HSE gives double perovskite Ba$_{2}$HoNbO$_{6}$ (110) (11.9 Å thick film) a largest local magnetic moment (spin contribution) of 3.937 μB.
GGA-PBEsol predicts that the (100) surface of FeSb2O6 (P42/mnm) (4.7 Å film) (remark: doubtful: the result may have an error that comes from the set-up or the analysis) has a largest local magnetic moment (spin contribution) of 3.438 μB.
r²SCAN+rVV10 gives the (110) surface of FrRbMnF6 (F-43m) (9.4 Å film) a largest local magnetic moment (spin contribution) of 2.562 μB.
DD-PBE0 gives Ir$_\text{Si}$ in cubic perovskite SrSiO$_{3}$ (substitution level 1/8) (remark: doubtful: differences from other cells or methods may come from unequal k-meshes, smearings or other settings) a largest local magnetic moment (spin contribution) of 0.632 μB.
PBEsol+SOC predicts that H$_{3}$CuZnO$_{3}$Cl (P2$_{1}$/m) has a largest local magnetic moment (spin contribution) of 0.606 μB and a maximum magnitude of the site-projected orbital moment of 0.053 μB.
LDA+U gives VBiO$_{3}$ (100) (Pnma) (5.6 Å thick film) a largest local magnetic moment (spin contribution) of 1.573 μB.
HSE predicts that Fr2MoOCl5 (I4mm) has a largest local magnetic moment (spin contribution) of 0.484 μB.
TPSS predicts that CrAsTe (Pca2$_{1}$) has a largest local magnetic moment (spin contribution) of 3.043 μB.
TASK gives an ultrathin sheet of ClFeMoO4 (P4/nmm) (2-layer-thick film) (remark: not the ground state) a largest local magnetic moment (spin contribution) of 4.183 μB.
HSE gives a thin (11$\bar{2}$0)-oriented layer of FrCrSe$_{2}$ (thickness: approx. 8 Å, indexing: ordered cell) a largest local magnetic moment (spin contribution) of 3.249 μB.
r²SCAN predicts that Ruddlesden-Popper SrGd$_{2}$Al$_{2}$O$_{7}$ has a largest local magnetic moment (spin contribution) of 6.920 μB.
TASK predicts that YFeF$_{6}$ (001) (Fm$\bar{3}$m) (4.1 Å thick film) has a largest local magnetic moment (spin contribution) of 4.356 μB.